Calculated properties

Q: What does DFT (PBE) give for the Bi_S defect (site 4 of 6) in ordered BeZn₃S₃Te₀.₅Se₀.₅ (Pm, monoclinic) (1 of 12 replaced) (remark: doubtful: it includes the strain energy of another functional's geometry)?
A: The substitution energy is 3.4 eV.